formula, space group, system, functional, surface formation energy [J/m2]
orthorhombic Ge2PdY, Cmcm, "(001) facet, 6.4 Å thick layer", DFT (PBEsol), 1.1